{"compound": "Ce3Au3Bi4", "space_group": "I-43d", "method": "r²SCAN+rVV10", "remark": "the magnetic order is undecided", "highest magnetic moment on any atom [Bohr magnetons]": 1.01, "saturation magnetic polarisation Js [T]": 0.13}
{"compound": "CrGdIr4", "space_group": "Cmmm, orthorhombic", "method": "r2SCAN", "formation energy per atom [eV/atom]": -0.33}
{"compound": "half-Heusler CoSnTa", "method": "r2SCAN", "bulk modulus B0 [GPa]": 180}
{"compound": "Co9Ge8Lu2", "space_group": "P6/mmm, hexagonal", "method": "r2SCAN", "total magnetic moment per atom [μB per atom]": 0.00}
{"compound": "I6MnTh", "space_group": "P-31c, trigonal", "method": "r²SCAN+U+rVV10", "formation energy per atom [eV/atom]": -1.17}
{"compound": "MnP2Tc", "space_group": "Pmn2_1, orthorhombic", "method": "r2SCAN", "highest magnetic moment on any atom [Bohr magnetons]": 2.65, "saturation magnetic polarisation Js [T]": 0.51, "magnitude of the spin polarisation of the Fermi-level density of states [%]": 29, "energy by which FM order is favored over the best competing order [meV per magnetic atom]": 29}
{"compound": "Ba2MgZn3Bi4", "space_group": "C222", "method": "r²SCAN+rVV10", "total magnetic moment per atom [μB per atom]": 0.00}
{"compound": "CuNiO(PO4)", "space_group": "C2/m", "system": "compare: mixture", "method": "PBEsol against the same mixture", "PBEsol energy relative to the mixture of competing phases [meV per atom]": 18}
{"compound": "potassium aurate(III)", "space_group": "Cmcm, orthorhombic", "method": "r²SCAN+rVV10", "D_calc [g/cm^3]": 6.15, "energy relative to competing phases [meV per atom]": 30, "crystal binding energy relative to isolated atoms [eV/atom]": 3.52, "measured": "KAuO2 (Pmmm): density 7.06 g/cm³ (X-ray powder diffraction)"}
{"compound": "CdF4Fe", "space_group": "I4/mcm, tetragonal", "method": "r²SCAN+U", "highest magnetic moment on any atom [Bohr magnetons]": 3.48, "saturation magnetic polarisation Js [T]": 0.00, "energy by which FM order is favored over the best competing order [meV per magnetic atom]": -3}
{"compound": "CuGa2YZr2", "space_group": "Cmcm, orthorhombic", "method": "r2SCAN", "total magnetic moment per atom [μB per atom]": 0.00}
{"compound": "Ga2Ti", "space_group": "Cmcm, orthorhombic", "method": "r2SCAN", "average volume per atom [Å^3/atom]": 15.8}
{"compound": "Pd2RbSb2", "space_group": "I4/mmm, tetragonal", "method": "r2SCAN", "total magnetic moment per atom [μB per atom]": 0.00}
{"compound": "HO4V2", "space_group": "P2_1/m, monoclinic", "method": "r²SCAN+U", "formation energy per atom [eV/atom]": -2.19}
{"compound": "ILiMnO6", "space_group": "P312, trigonal", "method": "r2SCAN", "total magnetic moment per atom [μB per atom]": 0.00}
{"compound": "Al2Se6Zn3", "space_group": "R3, rhombohedral", "method": "r2SCAN", "calculated Eg [eV]": 2.37}
{"compound": "GdPt2Ge2", "space_group": "P21/c", "method": "r2SCAN", "total magnetic moment per atom [μB per atom]": 0.00}
{"compound": "Pd3Te4V", "space_group": "P-43m, cubic", "method": "PBE", "formation energy per atom [eV/atom]": -0.32}
{"compound": "wolframite-type gallium orthotantalate", "method": "DD-RSH-CAM with spin-orbit coupling", "calculated smallest vertical gap relative to the band gap Eg, both from DD-RSH-CAM [eV]": 0.20}
{"compound": "LuO3Pm", "space_group": "Cm, monoclinic", "system": "gap: HSE06, wavelength: 589, thickness: 500", "method": "an independent-particle absorption spectrum (PBE, shifted to HSE06's gap)", "Abbe's number": 41.8}
{"compound": "F6InNaNi", "space_group": "P321, trigonal", "method": "r²SCAN+U", "remark": "the magnetic order is undecided", "highest magnetic moment on any atom [Bohr magnetons]": 1.76, "saturation magnetic polarisation Js [T]": 0.07, "energy by which FM order is favored over the best competing order [meV per magnetic atom]": 0.0}
{"compound": "AlHg3I4", "space_group": "P-1, triclinic", "method": "r²SCAN+D4", "calculated Eg [eV]": 1.23}
{"compound": "Cd2SI2", "space_group": "P3m1", "method": "r²SCAN+D3", "D_calc [g/cm^3]": 5.38, "energy relative to competing phases [meV per atom]": 95}
{"compound": "BFe2O4", "space_group": "Pnma, orthorhombic", "method": "r2SCAN", "highest magnetic moment on any atom [Bohr magnetons]": 3.67, "saturation magnetic polarisation Js [T]": 0.00, "magnitude of the spin polarisation of the Fermi-level density of states [%]": 0.0, "energy by which FM order is favored over the best competing order [meV per magnetic atom]": -83}
{"compound": "YOsB2", "space_group": "Pnma", "method": "r2SCAN", "total magnetic moment per atom [μB per atom]": 0.00}
{"compound": "PdSe6Br2", "space_group": "P-1", "method": "r²SCAN+rVV10", "D_calc [g/cm^3]": 5.11, "energy relative to competing phases [meV per atom]": 4, "crystal binding energy relative to isolated atoms [eV/atom]": 2.79}
{"compound": "F6GaKTl2", "space_group": "R-3, rhombohedral", "method": "r²SCAN+rVV10", "bulk modulus B0 [GPa]": 46}
{"compound": "Co4SnZr3", "space_group": "I4_1/amd, tetragonal", "method": "r2SCAN", "formation energy per atom [eV/atom]": -0.33}
{"compound": "Mo2O7Sm2", "space_group": "I4_1/a, tetragonal", "method": "r²SCAN+U", "current spin polarization along the optimal direction [%]": 0.0, "maximum altermagnetic spin splitting [eV]": 0.00, "mean altermagnetic spin-splitting energy ⟨ΔE⟩ [eV]": 0.000, "E(lowest non-altermagnetic order) − E(lowest altermagnetic order) [meV per magnetic atom]": -38.2}
{"compound": "Mg2Co4GeO8", "space_group": "I4/mmm", "method": "r²SCAN+U", "average volume per atom [Å^3/atom]": 10.1}
{"compound": "K2OsO4", "space_group": "P-62m", "method": "r2SCAN", "total magnetic moment per atom [μB per atom]": 0.29}
{"compound": "La5Re2O11", "space_group": "P1", "method": "r2SCAN", "average volume per atom [Å^3/atom]": 16.1}